formula	space group	system	method	result
Sc4Se3S	R-3m	spin-orbit: if heavy	r2SCAN with the coupling to phonons	linear specific heat coefficient γel (r2SCAN, incl. any SOC correction) 16.07 mJ/(mol K²)
HfZrP	Pnma	-	Eliashberg theory (on r2SCAN's linear response, with PBEsol's spin-orbit correction)	linear specific heat coefficient γel (r2SCAN, incl. any SOC correction) 6.04 mJ/(mol K²); r2SCAN superconducting critical temperature from the anisotropic Eliashberg equations with any spin–orbit coupling (SOC) correction applied 0.4 K; electron-phonon coupling strength 0.42; superconducting Tc within the isotropic approximation to Eliashberg theory 0.4 K; clean-limit λL (r2SCAN, SOC-corrected where applicable) 79 nm; ξ_clean (r²SCAN, incl. spin-orbit coupling correction, if any) 783 nm
ScHfN2	R-3m	-	Eliashberg theory (on r2SCAN's linear response, with PBEsol's spin-orbit correction)	linear specific heat coefficient γel (r2SCAN, incl. any SOC correction) 2.95 mJ/(mol K²); r2SCAN superconducting critical temperature from the anisotropic Eliashberg equations with any spin–orbit coupling (SOC) correction applied 1.5 K; electron-phonon coupling strength 0.44; superconducting Tc within the isotropic approximation to Eliashberg theory 1.3 K; clean-limit λL (r2SCAN, SOC-corrected where applicable) 35 nm; ξ_clean (r²SCAN, incl. spin-orbit coupling correction, if any) 689 nm
PdPtGe2	P21/m	-	Eliashberg theory (on r2SCAN's linear response, with PBEsol's spin-orbit correction)	linear specific heat coefficient γel (r2SCAN, incl. any SOC correction) 3.50 mJ/(mol K²); r2SCAN superconducting critical temperature from the anisotropic Eliashberg equations with any spin–orbit coupling (SOC) correction applied 0.0 K; electron-phonon coupling strength 0.36; superconducting Tc within the isotropic approximation to Eliashberg theory 0.0 K; r2SCAN λ⟨ω²⟩ with spin-orbit correction where applied 77 meV²; Allen-Dynes logarithmic average frequency ωln (r2SCAN, any SOC correction included) 12.3 meV
Ti8CN3	Cmmm	spin-orbit: if heavy	r2SCAN with the coupling to phonons	linear specific heat coefficient γel (r2SCAN, incl. any SOC correction) 16.39 mJ/(mol K²)
V4GaC3	P63/mmc	-	r2SCAN with the coupling to phonons	linear specific heat coefficient γel (r2SCAN, incl. any SOC correction) 8.76 mJ/(mol K²)
HfTiC2	R-3m	-	Eliashberg theory (on r2SCAN's linear response, with PBEsol's spin-orbit correction)	linear specific heat coefficient γel (r2SCAN, incl. any SOC correction) 1.34 mJ/(mol K²); r2SCAN superconducting critical temperature from the anisotropic Eliashberg equations with any spin–orbit coupling (SOC) correction applied 0.0 K; electron-phonon coupling strength 0.21; superconducting Tc within the isotropic approximation to Eliashberg theory 0.0 K; r2SCAN λ⟨ω²⟩ with spin-orbit correction where applied 582 meV²; Allen-Dynes logarithmic average frequency ωln (r2SCAN, any SOC correction included) 42.6 meV
SrCu5P2	Immm	-	r2SCAN with the coupling to phonons	linear specific heat coefficient γel (r2SCAN, incl. any SOC correction) 7.31 mJ/(mol K²)
Ti6ON2	Pnnm	spin-orbit: if heavy	r2SCAN with the coupling to phonons	linear specific heat coefficient γel (r2SCAN, incl. any SOC correction) 8.75 mJ/(mol K²)
Hf2GaC	P63/mmc	-	Eliashberg theory (on r2SCAN's linear response, with PBEsol's spin-orbit correction)	linear specific heat coefficient γel (r2SCAN, incl. any SOC correction) 3.09 mJ/(mol K²); r2SCAN superconducting critical temperature from the anisotropic Eliashberg equations with any spin–orbit coupling (SOC) correction applied 0.0 K; r2SCAN e-ph coupling parameter λ (incl. SOC correction, if any) 0.28; superconducting critical temperature Tc (isotropic Migdal–Eliashberg, r2SCAN, with any spin–orbit coupling correction) 0.0 K; electron–phonon coupling constant times mean square phonon energy 218 meV²; Allen-Dynes logarithmic average frequency ωln (r2SCAN, any SOC correction included) 15.7 meV
Y5Bi4Se	I4/m	-	Eliashberg theory (on r2SCAN's linear response, with PBEsol's spin-orbit correction)	linear specific heat coefficient γel (r2SCAN, incl. any SOC correction) 7.44 mJ/(mol K²); r2SCAN superconducting critical temperature from the anisotropic Eliashberg equations with any spin–orbit coupling (SOC) correction applied 0.0 K; electron-phonon coupling strength 0.21; superconducting Tc within the isotropic approximation to Eliashberg theory 0.0 K; r2SCAN λ⟨ω²⟩ with spin-orbit correction where applied 44 meV²; Allen-Dynes logarithmic average frequency ωln (r2SCAN, any SOC correction included) 12.8 meV
TiCr2	Fd-3m	-	r2SCAN with the coupling to phonons	linear specific heat coefficient γel (r2SCAN, incl. any SOC correction) 4.04 mJ/(mol K²)
BaNb4O6	P4/mmm	-	r2SCAN with the coupling to phonons	linear specific heat coefficient γel (r2SCAN, incl. any SOC correction) 6.65 mJ/(mol K²)
La2SeCl2	R-3m	-	r2SCAN with the coupling to phonons	linear specific heat coefficient γel (r2SCAN, incl. any SOC correction) 7.68 mJ/(mol K²)
ZrAsSe	P4/nmm	spin-orbit: if heavy	r2SCAN with the coupling to phonons	linear specific heat coefficient γel (r2SCAN, incl. any SOC correction) 3.87 mJ/(mol K²)
HoRu2Si2	I4/mmm	-	r2SCAN with the coupling to phonons	linear specific heat coefficient γel (r2SCAN, incl. any SOC correction) 6.23 mJ/(mol K²)